Within DFT (LDA), Bi$_{3}$As$_{5}$Se$_{12}$ [Pm, monoclinic] (remark: doubtful: it includes the strain energy of another functional's geometry) is found to have a mixing energy relative to Bi$_{2}$Se$_{3}$ and As$_{2}$Se$_{3}$ in the Pnma structure of 28.13 meV atom⁻¹.